Calculations on gamma-TeO2 (P212121) (+4.5% shear strain between [010] and [100]) with HSE06 (remark: doubtful: two programs disagree under PBEsol) yield a hole mass (harmonic mean over directions) of 3.031 m_e. With OFR2, we obtain for Mg2Hg2ZnTe5 (R3m) (R3m order with 12% unlike pairs) a hole mass (harmonic mean over directions) of 0.164 m_e. Calculations on hexagonal silica (#182) (under uniaxial strain of -0.8% in the [0001] direction) with r2SCAN yield a hole mass (harmonic mean over directions) of 1.660 m_e, an energy relative to the unstrained cell of 0.750 meV/atom and a uniaxial stress, positive in tension of -1.838 GPa. With LDA, we obtain for trigonal zinc oxide (#156) a hole mass (harmonic mean over directions) of 0.412 m_e. In experiments on ZnO (wurtzite, P63mc), the hole mass is 0.59 m_e (single value). With LAK, we obtain for tetragonal bismuth tantalate (#141) a hole mass (harmonic mean over directions) of 0.817 m_e. With HLE17, we obtain for tetragonal AgAlGeO4 (#82) (under biaxial strain of -1.2% in the (001) plane) (remark: doubtful) a hole mass (harmonic mean over directions) of 4.182 m_e. With MGGAC, we obtain for β-KrF2 (P42/mnm) (at 4 GPa) a hole mass (harmonic mean over directions) of 1.765 m_e. With rev-vdW-DF2, we obtain for trigonal Sn3ZrS3Se5 (#156) a hole mass (harmonic mean over directions) of 0.821 m_e. Calculations on trigonal CaSn2Te3 (#164) (under biaxial strain of -2% in the (0001) plane) with r2SCAN yield a hole mass (harmonic mean over directions) of 0.116 m_e, an energy relative to the unstrained cell of 5.674 meV/atom and a mean in-plane stress, positive in tension of -1.390 GPa. With r2SCAN, we obtain for monoclinic C13H11Br2N2Sb (#8) (remark: doubtful) a hole mass (harmonic mean over directions) of 4.911 m_e. With PBEsol, we obtain for rhombohedral Zn3InAlSe6 (#146) (under biaxial strain of +3% in the (0001) plane) a hole mass (harmonic mean over directions) of 0.372 m_e, a median energy of the optical transitions of 4.834 eV, an energy relative to the unstrained cell of 11.04 meV/atom and a mean in-plane stress, positive in tension of 2.386 GPa. With HSE06+D3, we obtain for tetragonal carbon ditelluride (#136) (under 0.5 GPa pressure) (remark: doubtful) a hole mass (harmonic mean over directions) of 0.709 m_e. With MS1, we obtain for tetragonal silicon disulfide a hole mass (harmonic mean over directions) of 1.301 m_e. Calculations on C6H16I2N2Pd (C2/c) (at 4 GPa) with r2SCAN-L (remark: doubtful) yield a hole mass (harmonic mean over directions) of 1.748 m_e. Calculations on tetragonal Ag2MgSiO4 (#82) (under 8 GPa pressure) with WC (remark: doubtful) yield a hole mass (harmonic mean over directions) of 2.640 m_e. Calculations on monoclinic CsRbO2 (#5) (C2 chemical order, 62% hetero-pairs) with LDA yield a hole mass (harmonic mean over directions) of 4.044 m_e and an energy relative to the C2/c order of 2.539 meV/atom. Calculations on cotunnite HfO2 (Pnma) (+1.5% biaxial strain in the (001) plane) with PBEsol yield a hole mass (harmonic mean over directions) of 1.045 m_e, an energy relative to the unstrained cell of 5.690 meV/atom and a mean in-plane stress, positive in tension of 6.366 GPa. Calculations on rhombohedral Mn2Cl2BrI (#160) with rev-vdW-DF2 yield a hole mass (harmonic mean over directions) of 0.667 m_e and a largest spin moment on one atom of 4.430 μB. Calculations on monoclinic Zn2Hf2GeO8 (#12) with mBJ (remark: doubtful) yield a hole mass (harmonic mean over directions) of 2.323 m_e. Calculations on monoclinic SrBi2O4 (#12) (under 3 GPa pressure) with r2SCAN+D3(BJ) (remark: doubtful) yield a hole mass (harmonic mean over directions) of 1.436 m_e. With PBEsol, we obtain for monoclinic KLaTi2O6 (#12) a hole mass (harmonic mean over directions) of 1.417 m_e. Calculations on monoclinic Al2Ti2O7 (#15) (under 12 GPa pressure) with PBEsol yield a hole mass (harmonic mean over directions) of 2.278 m_e. Calculations on trigonal ScCsMo2O8 (#164) with PBEsol (remark: doubtful) yield a hole mass (harmonic mean over directions) of 3.505 m_e. Calculations on monoclinic phosphoric acid (#8) with mTASK (remark: doubtful) yield a hole mass (harmonic mean over directions) of 4.184 m_e.